Simulation summary

r2SCAN run on Al3 Ni1 Sc2 in P6_3/mmc, No. 194 finished: absorption of a small sphere in water (400 to 700 nm) = 15 μm²/μm³, absorption of a small sphere in water (700 to 1350 nm) = 5.5 μm²/μm³
r2SCAN+rVV10 run on Ba1 Hf1 Sb2 in R-3m, No. 166 finished: colour CIELAB (L*) = 66, colour CIELAB (a*) = 9, colour CIELAB (b*) = -2, colour CIELAB (C*) = 9
r2SCAN run on Cl6 Cs2 Hg1 Sr1 in Fm-3m, No. 225 finished: r2SCAN gap without the coupling = 3.36 eV
r2SCAN run on Ca1 Cu1 In1 in P-62m, No. 189 finished: elastic constant (C11) = 95.4 GPa, elastic constant (C12) = 31.4 GPa, elastic constant (C13) = 45.7 GPa, elastic constant (C33) = 68.6 GPa, elastic constant (C44) = 37.4 GPa
r2SCAN run on Fe1 Pd1 Pt1 Zn1 in I-4m2, No. 119 finished: nearest neighbours (Fe–Pd) = 2.66 Å, nearest neighbours (Fe–Pt) = 2.66 Å, nearest neighbours (Pd–Zn) = 2.66 Å
r2SCAN run on Ho1 O2 Rb1 in R-3m, No. 166 finished: mean Bader basin volume (Rb) = 22.6 Å³, mean Bader basin volume (Ho) = 13.5 Å³, mean Bader basin volume (O) = 15.6 Å³
r2SCAN+rVV10 run on Br5 Mg1 Na1 Tl2 in Cmc2_1, No. 36 finished: field gradient Vzz (Na) = -1.12 ×10²¹ V/m², field gradient's asymmetry (Na) = 0.51, quadrupole coupling size (Na) = 2.83 MHz, highest NQR line (Na) = 1.47 MHz, field gradient Vzz (Mg) = 0.40 ×10²¹ V/m², field gradient's asymmetry (Mg) = 0.69
r2SCAN run on Ag2CuAsS4 in I-4 finished: mean electron mass = 0.16 m_e